Compound, Symmetry, Functional, Shear modulus G [GPa], Young's modulus [GPa]
Sc3MnNi8, "R3m, rhombohedral", DFT-r2SCAN, 71, 185